DFT results

unmodified silver (111), ordered monolayer of the phosphonic acid C11H25O3P (R-PO(OH)2 → RPO3H* + ½ H2, R = undecyl); optB88-vdW on rev-vdW-DF2 geometries (remark: not checked against measurements; a small difference, which magnifies errors); ΔE per added molecule (3.47 → 3.97 molecules/nm², ΔE < 0 favorable) -3.0 eV; ΔE per added molecule (3.97 → 4.63 molecules/nm², ΔE < 0 favorable) -2.2 eV
uncoated RuO2(110) substrate, ordered monolayer of the sulfonic acid C8H18O3S (R-SO3H → RSO3* + H*, R = octyl, H* on a surface anion); r²SCAN+rVV10 on rev-vdW-DF2 geometries (remark: not checked against measurements; r2SCAN+rVV10's magnetism here may be an artefact; a small difference, which magnifies errors; at one density or more, without spin, though the layer may be magnetic); ΔE per added molecule (2.55 → 3.40 molecules/nm², ΔE < 0 favorable) -1.7 eV
bare wurtzite ZnO(10-10), ordered monolayer of the amine C6H7N (R-NH2 → RNH2*, R = phenyl); r²SCAN+rVV10 on rev-vdW-DF2 geometries (remark: not checked against measurements; a small difference, which magnifies errors); ΔE per added molecule (2.39 → 2.98 molecules/nm², ΔE < 0 favorable) -1.6 eV; ΔE per added molecule (2.98 → 3.98 molecules/nm², ΔE < 0 favorable) -1.4 eV
bare AlN(10-10), ordered monolayer of the phosphonic acid C11H23O3P (R-PO(OH)2 → RPO3H* + H*, R = undec-10-enyl, H* on a surface anion); rev-vdW-DF2 (remark: not checked against measurements; a small difference, which magnifies errors; at one density or more, protons moved, so the layer isn't quite the equation's product); ΔE per added molecule (2.59 → 3.24 molecules/nm², ΔE < 0 favorable) -7.5 eV
bare tetragonal W2N(001), of the β-Mo2N type, ordered monolayer of the thiol C8H18S (R-SH → RS* + ½ H2, R = octyl); rev-vdW-DF2 (remark: not checked against measurements; the uncoated surface has a lower, rebuilt form; a small difference, which magnifies errors); ΔE per added molecule (3.64 → 5.46 molecules/nm², ΔE < 0 favorable) -2.9 eV
bare rutile TiO2(110), ordered monolayer of C6H6O (R-OH → RO* + H*, R = phenyl, H* on a surface anion); r²SCAN+rVV10 on rev-vdW-DF2 geometries (remark: not checked against measurements; sensitive to the slab's thickness; a small difference, which magnifies errors); ΔE per added molecule (2.61 → 3.49 molecules/nm², ΔE < 0 favorable) -1.3 eV
clean rutile GeO2(110), ordered monolayer of the sulfonic acid C18H38O3S (R-SO3H → RSO3* + H*, R = octadecyl, H* on a surface anion); BEEF-vdW on rev-vdW-DF2 geometries (remark: not checked against measurements; sensitive to the slab's thickness; a small difference, which magnifies errors; at one density or more, not every molecule is bonded to the surface; at one density or more, protons moved, so the layer isn't quite the equation's product); ΔE per added molecule (3.74 → 4.20 molecules/nm², ΔE < 0 favorable) -2.4 eV
HfO2(001) (monoclinic, clean surface), ordered monolayer of the phosphonic acid C11H26NO3P (R-PO(OH)2 → RPO3H* + H*, R = 11-aminoundecyl, H* on a surface anion); r²SCAN+rVV10 on rev-vdW-DF2 geometries (remark: not checked against measurements; the surface may rebuild to a lower form; a small difference, which magnifies errors; at one density or more, protons moved, so the layer isn't quite the equation's product; at one density or more, includes a rearrangement of the surface); ΔE per added molecule (2.53 → 3.79 molecules/nm², ΔE < 0 favorable) -4.1 eV
hexagonal La2O3, clean (0001) surface, ordered monolayer of the sulfonic acid C4H10O3S (R-SO3H → RSO3* + H*, R = butyl, H* on a surface anion); r²SCAN+rVV10 on rev-vdW-DF2 geometries (remark: not checked against measurements; a small difference, which magnifies errors; at one density or more, includes a rearrangement of the surface); ΔE per added molecule (2.99 → 3.74 molecules/nm², ΔE < 0 favorable) -3.1 eV; ΔE per added molecule (3.74 → 4.99 molecules/nm², ΔE < 0 favorable) -1.1 eV
clean rutile SnO2(110), ordered monolayer of the phosphonic acid C11H25O3P (R-PO(OH)2 → RPO3H* + H*, R = undecyl, H* on a surface anion); BEEF-vdW on rev-vdW-DF2 geometries (remark: not checked against measurements; sensitive to the slab's thickness; a small difference, which magnifies errors; at one density or more, not every molecule is bonded to the surface; at one density or more, a proton has passed between the heads, so the equation gives their average form); ΔE per added molecule (3.11 → 4.66 molecules/nm², ΔE < 0 favorable) -1.3 eV
bare tetragonal SrTiO3(001), TiO2-ended, ordered monolayer of the amine C4H11N (R-NH2 → RNH2*, R = butyl); r²SCAN+rVV10 on rev-vdW-DF2 geometries (remark: not checked against measurements; a small difference, which magnifies errors); ΔE per added molecule (3.30 → 4.95 molecules/nm², ΔE < 0 favorable) -1.1 eV
uncoated NiAl(110) substrate, ordered monolayer of the carboxylic acid C12H22O2 (R-COOH → RCOO* + ½ H2, R = undec-10-enyl); r²SCAN+rVV10 on rev-vdW-DF2 geometries (remark: not checked against measurements; a small difference, which magnifies errors); ΔE per added molecule (3.46 → 4.33 molecules/nm², ΔE < 0 favorable) -2.6 eV